Simulation summary

C4H8N2O4 (C2/m) ([100], [010] shear strain component = +2.4%) was studied in HSE06+D3, where its calculated Eg equals 4.43 eV. Within DFT-r2SCAN, FeGaI6 (Cm) is found to have a calculated Eg of 1.20 eV. Within DSH, SrBi2O4 (C2/m) ((100) in-plane biaxial strain of -3%) is found to have a calculated Eg of 4.82 eV. CdPb3S3Se (Pmmm) (with the lattice vectors of MgPb3S3Se) was studied in DFT-HSE06, where its calculated Eg equals 0.44 eV. Ba2TlPCl2 (P-6m2) ((0001) in-plane biaxial strain of +4.5%) was studied in HSE06@PBE, where its calculated Eg equals 0.99 eV. Within HSE12s+SOC, In7Te (Fm-3m) (uniaxial strain ε = -0.8% along [111]) is found to have a calculated Eg of 0.00 eV. PbHgTe2 (Amm2) was studied in MS-PBEl, where its calculated Eg equals 0.00 eV. Within HSEsol, Al2STe2 (Imm2) is found to have a calculated Eg of 3.16 eV. Within DFT-HSE06, NpRh2Ge2 (I4/mmm) (+0.5% biaxial strain in the (110) plane) is found to have a calculated Eg of 0.00 eV. Within DD-r2SCANH, Mg4SSe2Te (C2) is found to have a calculated Eg of 3.99 eV. Mo5Ge3 (I4/mcm) ([100], [001] shear strain component = +0.75%) was studied in DFT-HSE06, where its calculated Eg equals 0.00 eV. As measured, unstrained Mo5Ge3 (I4/mcm) has a band gap of 0 eV (metallic, no gap). Within DFT-r2SCAN, Zn3Al2S5Se (R3) ((0001) in-plane biaxial strain of +3%) is found to have a calculated Eg of 2.60 eV. Within mBEEF, Cu2Se3 (Cmcm) (+2.4% biaxial strain in (010), no Poisson relaxation) is found to have a calculated Eg of 0.00 eV. SrZrO3 (Pnma) was studied in GLLB-SC, where its calculated Eg equals 6.90 eV. FeCo3Zn4 (P4/mmm) (with the lattice vectors of FeCo3Al4) was studied in OFR2, where its calculated Eg equals 0.00 eV. Hf2Zr2Se7Te (Cm) was studied in HSE06+D3(BJ), where its calculated Eg equals 0.18 eV. VPd5 (Cmmm) ((100) in-plane biaxial strain of -1.6%) was studied in SOGGA, where its calculated Eg equals 0.00 eV. Within DFT-PBEsol, Ta5VPt2 (P-4m2) (spins alternating (001) planes) is found to have a calculated Eg of 0.00 eV. B5Al3PSb7 (Pmm2) (uniaxial strain ε = -1.6% along [100]) was studied in DFT-r2SCAN, where its calculated Eg equals 0.00 eV. YbLa2O4I (P4/mmm) (+3% biaxial strain in (001), no Poisson relaxation) was studied in DFT-HSE06 (remark: 4f levels left out), where its calculated Eg equals 4.03 eV. Within MGGAC, Chevrel-phase NpMo6Se8 ((0001) in-plane biaxial strain of +1.5%) is found to have a calculated Eg of 0.22 eV. Within DFT-HSE06, Ag4ZnCdO8 (F-43m) (with the lattice vectors of Cu4ZnCdO8) (remark: doubtful: the cells may be in different spin or electronic states, so their differences needn't come from the stated change) is found to have a calculated Eg of 0.00 eV. BaIrPb (P4/nmm) (pressure: 8 GPa) was studied in DFT-HSE06, where its calculated Eg equals 0.00 eV. Within DFT-PBEsol, La2Au6Tl (P-3m1) (with the lattice vectors of La2Au6Al) is found to have a calculated Eg of 0.00 eV. Bi2Sb4SeTe8 (P3m1) ([1-100], [11-20] shear strain component = +4.5%) was studied in HSE06+D3, where its calculated Eg equals 0.40 eV. C8H20Cu2I2N4S4 (P-1) was studied in DSH+SOC, where its calculated Eg equals 4.91 eV. Within DFT-HSE06, MoWCoNi2Si4 (C2) (pressure: 16 GPa) is found to have a calculated Eg of 0.00 eV. Within DSH, SnC2N2Se2 (P-1) (pressure: 3 GPa) is found to have a calculated Eg of 3.08 eV. Within r2SCAN+D3(BJ), C20H8N2S4 (P2_1) (pressure: 4.5 GPa) is found to have a calculated Eg of 1.59 eV. Ti6SiC2F6 (P-31m) was studied in revTPSS, where its calculated Eg equals 0.00 eV. CsVAs2O7 (C2) was studied in DFT-HSE06, where its calculated Eg equals 3.05 eV. KLaSn2O6 (P4/mmm) was studied in DFT-HSE06, where its calculated Eg equals 3.15 eV.